DFT results

We ran DFT-r2SCAN on Au6ZnGa in P-1 and found that its reflectance (450 nm) is 73 %, its reflectance (550 nm) is 79 %, its reflectance (633 nm) is 80 % and its reflectance (650 nm) is 80 %.
When Bi in I4/mmm is calculated with r2SCAN+rVV10, the reflectance (450 nm) is 77 %, the reflectance (550 nm) is 80 %, the reflectance (633 nm) is 80 % and the reflectance (650 nm) is 80 %.
We ran DFT-r2SCAN on CoFeS4 in P2/m, #10 and found that its reflectance (450 nm) is 43 %, its reflectance (550 nm) is 40 %, its reflectance (633 nm) is 38 % and its reflectance (650 nm) is 38 %.
We ran DFT-r2SCAN on CePd2Ga3 in P6/mmm, #191 and found that its reflectance (450 nm) is 44 %, its reflectance (550 nm) is 49 %, its reflectance (633 nm) is 58 % and its reflectance (650 nm) is 59 %.
When Ag2Ga2Bi in P4/mbm, #127 is calculated with DFT-r2SCAN, the reflectance (450 nm) is 78 %, the reflectance (550 nm) is 80 %, the reflectance (633 nm) is 80 % and the reflectance (650 nm) is 80 %.
We ran DFT-r2SCAN on Sc4P3 in R-3m, #166 and found that its reflectance (450 nm) is 39 %, its reflectance (550 nm) is 33 %, its reflectance (633 nm) is 33 % and its reflectance (650 nm) is 43 %.
When Sc8Ru2In in Imm2, #44 is calculated with DFT-r2SCAN, the reflectance (450 nm) is 50 %, the reflectance (550 nm) is 51 %, the reflectance (633 nm) is 52 % and the reflectance (650 nm) is 52 %.
We ran DFT-r2SCAN on La2Rh2Ga in Cmce, #64 and found that its reflectance (450 nm) is 52 %, its reflectance (550 nm) is 51 %, its reflectance (633 nm) is 53 % and its reflectance (650 nm) is 53 %.
When Y2NiZn in Amm2, #38 is calculated with DFT-r2SCAN, the reflectance (450 nm) is 55 %, the reflectance (550 nm) is 56 %, the reflectance (633 nm) is 56 % and the reflectance (650 nm) is 57 %.
We ran DFT-r2SCAN on Ba8IrPdPt2 in Cmmm, #65 and found that its reflectance (450 nm) is 30 %, its reflectance (550 nm) is 37 %, its reflectance (633 nm) is 47 % and its reflectance (650 nm) is 50 %.
When Sr2Ag6Zn in P-3m1, #164 is calculated with DFT-r2SCAN, the reflectance (450 nm) is 72 %, the reflectance (550 nm) is 77 %, the reflectance (633 nm) is 78 % and the reflectance (650 nm) is 77 %.
When HfPd5Ge in P4/mmm, #123 is calculated with DFT-r2SCAN, the reflectance (450 nm) is 60 %, the reflectance (550 nm) is 60 %, the reflectance (633 nm) is 59 % and the reflectance (650 nm) is 59 %.
When SnBi3 in R-3m, #166 is calculated with r2SCAN+rVV10, the reflectance (450 nm) is 83 %, the reflectance (550 nm) is 83 %, the reflectance (633 nm) is 81 % and the reflectance (650 nm) is 81 %.
We ran DFT-r2SCAN on Hf5Sb in C2/m, #12 and found that its reflectance (450 nm) is 50 %, its reflectance (550 nm) is 50 %, its reflectance (633 nm) is 54 % and its reflectance (650 nm) is 54 %.
When La2GeSb in Cmcm, #63 is calculated with r2SCAN+rVV10, the reflectance (450 nm) is 43 %, the reflectance (550 nm) is 40 %, the reflectance (633 nm) is 41 % and the reflectance (650 nm) is 41 %.
When LaAgAs in P63/mmc is calculated with DFT-r2SCAN, the reflectance (450 nm) is 42 %, the reflectance (550 nm) is 45 %, the reflectance (633 nm) is 38 % and the reflectance (650 nm) is 37 %.
We ran DFT-r2SCAN on ScHfCo4 in F-43m, #216 and found that its reflectance (450 nm) is 58 %, its reflectance (550 nm) is 60 %, its reflectance (633 nm) is 63 % and its reflectance (650 nm) is 63 %.
We ran DFT-r2SCAN on Sr2Ag2Au in C2/m, #12 and found that its reflectance (450 nm) is 55 %, its reflectance (550 nm) is 56 %, its reflectance (633 nm) is 55 % and its reflectance (650 nm) is 56 %.
When SrCu3 in Pmmn, #59 is calculated with DFT-r2SCAN, the reflectance (450 nm) is 50 %, the reflectance (550 nm) is 62 %, the reflectance (633 nm) is 68 % and the reflectance (650 nm) is 69 %.
When Y2Pt4SnGe3 in P-4m2, #115 is calculated with DFT-r2SCAN, the reflectance (450 nm) is 41 %, the reflectance (550 nm) is 45 %, the reflectance (633 nm) is 55 % and the reflectance (650 nm) is 57 %.
When Fe5Co3 in Pmmm, #47 is calculated with DFT-r2SCAN, the reflectance (450 nm) is 52 %, the reflectance (550 nm) is 52 %, the reflectance (633 nm) is 54 % and the reflectance (650 nm) is 54 %.
We ran DFT-r2SCAN on PrAuAl in Pnma, #62 and found that its reflectance (450 nm) is 43 %, its reflectance (550 nm) is 51 %, its reflectance (633 nm) is 56 % and its reflectance (650 nm) is 56 %.
When Ag4Au3Ga2 in C2/m, #12 is calculated with DFT-r2SCAN, the reflectance (450 nm) is 70 %, the reflectance (550 nm) is 77 %, the reflectance (633 nm) is 79 % and the reflectance (650 nm) is 79 %.
We ran DFT-r2SCAN on Ni2ZnP2 in C2/m, #12 and found that its reflectance (450 nm) is 47 %, its reflectance (550 nm) is 48 %, its reflectance (633 nm) is 50 % and its reflectance (650 nm) is 50 %.
We ran DFT-r2SCAN on Mg2In in Pmmn, #59 and found that its reflectance (450 nm) is 83 %, its reflectance (550 nm) is 83 %, its reflectance (633 nm) is 81 % and its reflectance (650 nm) is 80 %.
When BaNiAs2 in Fmm2, #42 is calculated with DFT-r2SCAN, the reflectance (450 nm) is 37 %, the reflectance (550 nm) is 36 %, the reflectance (633 nm) is 41 % and the reflectance (650 nm) is 41 %.
When RhPd2PtSn2 in Pmc21, #26 is calculated with DFT-r2SCAN, the reflectance (450 nm) is 49 %, the reflectance (550 nm) is 54 %, the reflectance (633 nm) is 59 % and the reflectance (650 nm) is 59 %.
When HgSn2Bi2 in C2/m, #12 is calculated with r2SCAN+rVV10, the reflectance (450 nm) is 79 %, the reflectance (550 nm) is 81 %, the reflectance (633 nm) is 83 % and the reflectance (650 nm) is 83 %.
When Au8In3 in C2/m, #12 is calculated with DFT-r2SCAN, the reflectance (450 nm) is 68 %, the reflectance (550 nm) is 75 %, the reflectance (633 nm) is 78 % and the reflectance (650 nm) is 79 %.
We ran DFT-r2SCAN on BaScZn2 in P4/mmm, #123 and found that its reflectance (450 nm) is 49 %, its reflectance (550 nm) is 56 %, its reflectance (633 nm) is 53 % and its reflectance (650 nm) is 54 %.
We ran DFT-r2SCAN on Ca3Rh2Ag in P4/mmm, #123 and found that its reflectance (450 nm) is 58 %, its reflectance (550 nm) is 63 %, its reflectance (633 nm) is 68 % and its reflectance (650 nm) is 69 %.
We ran DFT-r2SCAN on RuBiAsO in P4/nmm and found that its reflectance (450 nm) is 44 %, its reflectance (550 nm) is 48 %, its reflectance (633 nm) is 48 % and its reflectance (650 nm) is 47 %.